DFT results

MACE-MPA-0 (machine-learned potential) gives Li2SbNbO6 (space group R-3, no. 148) (uniaxial [0001] strain of +1.5%) a wavenumber of the lowest-lying optical phonon at the Brillouin zone centre (negative if imaginary) of 141.3 1/cm.
r2SCAN+D3(BJ) predicts that Zr2As3PS12 (space group Pm, no. 6) (shear strain of +0.75% between the [001] and [010] directions) has a wavenumber of the lowest-lying optical phonon at the Brillouin zone centre (negative if imaginary) of 51.08 1/cm, a ⟨ε∞⟩ of 6.276 and a long-wavelength refractive index n∞ averaged over polarisation directions of 2.505.
LAK gives Zr3GeO8 (space group P-43m, no. 215) a wavenumber of the lowest-lying optical phonon at the Brillouin zone centre (negative if imaginary) of 143.6 1/cm.
DFT (LDA) predicts that cubic potassium niobate (keeping the AgNbO3 lattice) has a wavenumber of the lowest-lying optical phonon at the Brillouin zone centre (negative if imaginary) of -105.6 1/cm.
DFT (PBEsol) predicts that MgCNi3 (space group Pm-3m, no. 221) has a wavenumber of the lowest-lying optical phonon at the Brillouin zone centre (negative if imaginary) of 137.5 1/cm.
PET-OMat-S (machine-learned potential) predicts that Li2CoCl4 (space group Cmmm, no. 65) (uniaxial [100] strain of +1.6%) has a wavenumber of the lowest-lying optical phonon at the Brillouin zone centre (negative if imaginary) of 99.23 1/cm.
DFT (r2SCAN) predicts that lead manganite (space group P6_3/mmc, no. 194) has a wavenumber of the lowest-lying optical phonon at the Brillouin zone centre (negative if imaginary) of -76.63 1/cm.
DFT (PBEsol) gives InGaAlP3 (space group P3m1, no. 156) a wavenumber of the lowest-lying optical phonon at the Brillouin zone centre (negative if imaginary) of 58.49 1/cm.
MACE-MPA-0 (machine-learned potential) predicts that a 2D form of carbon (in-plane uniaxial ε = +0.5%, ⊥ shortest lattice translation) has a wavenumber of the lowest-lying optical phonon at the Brillouin zone centre (negative if imaginary) of 711.4 1/cm.
DFT (LDA) gives Se (space group P3121) a wavenumber of the lowest-lying optical phonon at the Brillouin zone centre (negative if imaginary) of 136.2 1/cm.
DFT (PBEsol) predicts that SnSiO4 (space group Pmn2_1, no. 31) has a wavenumber of the lowest-lying optical phonon at the Brillouin zone centre (negative if imaginary) of 124.9 1/cm, a ⟨ε∞⟩ of 4.074 and a long-wavelength refractive index n∞ averaged over polarisation directions of 2.018.
DFT (LDA) predicts that Th2N2Te (space group I4/mmm) has a wavenumber of the lowest-lying optical phonon at the Brillouin zone centre (negative if imaginary) of 71.58 1/cm, a ⟨ε∞⟩ of 10.22, a long-wavelength refractive index n∞ averaged over polarisation directions of 3.197 and a Δn (ne − no) of -0.307.
CHGNet 0.3.0 (machine-learned potential) gives a 2D form of tungsten ditelluride (in-plane strain: +1.6%, biaxial) a wavenumber of the lowest-lying optical phonon at the Brillouin zone centre (negative if imaginary) of 82.00 1/cm.
DFT (PBEsol) predicts that lithium oxybromide (space group Pm-3m, no. 221) (keeping the Li3OCl lattice) has a wavenumber of the lowest-lying optical phonon at the Brillouin zone centre (negative if imaginary) of 188.9 1/cm.
DFT (LDA) gives InGaPAs (space group R3m, no. 160) (biaxially strained by +1.2% in the (0001) plane) a wavenumber of the lowest-lying optical phonon at the Brillouin zone centre (negative if imaginary) of 54.58 1/cm.
DFT (PBE) predicts that InB2AlN4 (space group P3m1, no. 156) has a wavenumber of the lowest-lying optical phonon at the Brillouin zone centre (negative if imaginary) of 85.03 1/cm.
DFT (PBEsol) predicts that Mg3SeTe2 (space group P3m1, no. 156) (biaxially strained by +0.5% in the (0001) plane) has a wavenumber of the lowest-lying optical phonon at the Brillouin zone centre (negative if imaginary) of 33.12 1/cm, a ⟨ε∞⟩ of 5.390 and a long-wavelength refractive index n∞ averaged over polarisation directions of 2.322.
DFT (LDA) gives TaNSe (space group P2_1/c, no. 14) a wavenumber of the lowest-lying optical phonon at the Brillouin zone centre (negative if imaginary) of 88.00 1/cm.
DFT (PBEsol) predicts that Y2HfGeO7 (space group Cm, no. 8) (uniaxial [010] strain of +1.6%) has a wavenumber of the lowest-lying optical phonon at the Brillouin zone centre (negative if imaginary) of 98.31 1/cm, a ⟨ε∞⟩ of 3.618 and a long-wavelength refractive index n∞ averaged over polarisation directions of 1.902.
DFT (PBEsol) gives nickel monosilicide (space group Pmmn, no. 59) (uniaxial [010] strain of +1.2%) a wavenumber of the lowest-lying optical phonon at the Brillouin zone centre (negative if imaginary) of 177.3 1/cm.
PET-OMat-S+D3(BJ) (machine-learned potential) gives Rb2SrSnIBr5 (space group Pmmm, no. 47) a wavenumber of the lowest-lying optical phonon at the Brillouin zone centre (negative if imaginary) of -53.58 1/cm.
DFT (PBEsol) gives a 2D form of germanium selenide (keeping the GeS lattice) a wavenumber of the lowest-lying optical phonon at the Brillouin zone centre (negative if imaginary) of 69.13 1/cm.
DFT (PBE) predicts that wurtzite aluminum antimonide has a wavenumber of the lowest-lying optical phonon at the Brillouin zone centre (negative if imaginary) of 47.77 1/cm.
DFT (PBE) predicts that germanium dioxide (space group I4_1/amd, no. 141) has a wavenumber of the lowest-lying optical phonon at the Brillouin zone centre (negative if imaginary) of 172.8 1/cm.
MACE-MPA-0+D3(BJ) (machine-learned potential) predicts that NaBiZr2O6 (space group P4mm, no. 99) has a wavenumber of the lowest-lying optical phonon at the Brillouin zone centre (negative if imaginary) of -39.24 1/cm.
BLYP gives wurtzite SiGe (uniaxial [11-20] strain of +1.2%) a wavenumber of the lowest-lying optical phonon at the Brillouin zone centre (negative if imaginary) of 76.76 1/cm.
SevenNet-0 (machine-learned potential) predicts that InGaN2 (space group P-4m2, no. 115) has a wavenumber of the lowest-lying optical phonon at the Brillouin zone centre (negative if imaginary) of 141.2 1/cm.
PET-OMat-S (machine-learned potential) gives Al2NP (space group P3m1, no. 156) a wavenumber of the lowest-lying optical phonon at the Brillouin zone centre (negative if imaginary) of 149.2 1/cm.
MACE-MPA-0 (machine-learned potential) gives Nb2CSb (space group P6_3/mmc, no. 194) (keeping the Nb2CAs lattice) a wavenumber of the lowest-lying optical phonon at the Brillouin zone centre (negative if imaginary) of 107.0 1/cm.
PET-OMat-S (machine-learned potential) predicts that Cd2HgS2Se (space group Imm2, no. 44) has a wavenumber of the lowest-lying optical phonon at the Brillouin zone centre (negative if imaginary) of 31.09 1/cm.
MACE-MPA-0 (machine-learned potential) gives Pt4S5Se3 (space group Cm, no. 8) a wavenumber of the lowest-lying optical phonon at the Brillouin zone centre (negative if imaginary) of 84.20 1/cm.
PET-OMat-S+D3(BJ) (machine-learned potential) gives tetragonal SiS2 (space group I-42d) a wavenumber of the lowest-lying optical phonon at the Brillouin zone centre (negative if imaginary) of 122.9 1/cm.